formula & space group & system & method & remark & result \\
\hline
WSSe & P-3m1 & sheet, 3 layers & PBE+D3(BJ) & - & mean distance to the closest neighbouring atom 2.453 Å; distance between the outermost atomic planes 15.75 Å; mean interlayer d-spacing 6.246 Å \\
HfSnSe$_{4}$ & P2/m & isolated sheet, 2-layer & r2SCAN+D3(BJ) & - & mean distance to the closest neighbouring atom 2.677 Å; distance between the outermost atomic planes 9.401 Å; mean interlayer d-spacing 6.260 Å \\
ordered Zr$_{0.2}$Ti$_{0.8}$N & Immm & (001) facet, film 15.2 angstroms in thickness & GGA-PBEsol & - & mean distance to the closest neighbouring atom 2.063 Å; slab thickness between the outermost nuclei 13.60 Å; min. internuclear distance 1.969 Å \\
Cd4HgS5 & R3m & (11-20) surface, 4.2 Å film & GGA-PBE & - & mean distance to the closest neighbouring atom 2.483 Å; slab thickness between the outermost nuclei 2.522 Å; min. internuclear distance 2.481 Å \\
MgBi$_{2}$O$_{6}$ & P4$_{2}$/mnm & (100) facet, film 7.3 angstroms in thickness & r²SCAN & - & mean distance to the closest neighbouring atom 2.041 Å; slab thickness between the outermost nuclei 6.980 Å; min. internuclear distance 1.976 Å \\
orthorhombic ZnSb & Pbca & (001) facet, film 12.3 angstroms in thickness & GGA-PBE & - & mean distance to the closest neighbouring atom 2.637 Å; slab thickness between the outermost nuclei 10.31 Å; min. internuclear distance 2.595 Å \\
HfTe$_{3}$ & P2$_{1}$/m & isolated sheet, 3-layer & PBE+D3(BJ) & - & mean distance to the closest neighbouring atom 2.889 Å; distance between the outermost atomic planes 26.34 Å; mean interlayer d-spacing 9.818 Å \\
MnFe$_{2}$Co & P3m1 & (11-20) facet, film 7.3 angstroms in thickness & GGA-PBEsol & doubtful & mean distance to the closest neighbouring atom 2.324 Å; slab thickness between the outermost nuclei 5.895 Å; min. internuclear distance 2.306 Å \\
monoclinic GaAlO3 & C2/m & (001) surface, 16.7 Å film & GGA-PBEsol & - & mean distance to the closest neighbouring atom 1.796 Å; slab thickness between the outermost nuclei 15.66 Å; min. internuclear distance 1.739 Å \\
VWSi$_{4}$ & C2/m & (100) facet, film 11.8 angstroms in thickness & GGA-PBE & - & mean distance to the closest neighbouring atom 2.537 Å; slab thickness between the outermost nuclei 10.23 Å; min. internuclear distance 2.497 Å \\
D03 Fe$_{3}$Si & - & (110) facet, film 7.8 angstroms in thickness & GGA-PBEsol & - & mean distance to the closest neighbouring atom 2.394 Å; slab thickness between the outermost nuclei 6.011 Å; min. internuclear distance 2.383 Å \\
TaSn$_{3}$Se$_{8}$ & P2/m & isolated sheet, layer count 1 & PBE+D3(BJ) & - & mean distance to the closest neighbouring atom 2.662 Å; distance between the outermost atomic planes 3.305 Å; unit-cell edge length a 3.723 Å; lattice constant b 13.44 Å \\